* ZnMnO2 (space group P-6m2, No. 187): LDA (remark: not the ground state) cell volume per atom 11 A^3/atom
* SnGeSi12 (space group R3m), -1.5% biaxial strain in the (0001) plane: GFN1-xTB (tight binding) E(ε) − E(0) 5.168 meV atom⁻¹, mean in-plane normal stress in the tension-positive convention -2.424 GPa
* SbNbTe4 (space group Cmmm, No. 65): SevenNet-0 (machine-learned potential) (remark: doubtful: it relaxed to a cell whose proportions differ from the given one's by over 8%) lowest zone-center optical phonon frequency (negative if imaginary) -49.51 cm⁻¹
* Sn3CuO4 (space group Fmm2, No. 42): PW91 magnetic moment 0.0 μB per atom